According to mBEEF, Nb$_6$Mn$_3$O$_{11}$ in P$\bar{3}$m1, #164 (remark: not the ground state) has a calculated largest energy gap near the Fermi level of 0.384 eV and a calculated electronic gap between occupied and empty levels of 0.384 eV.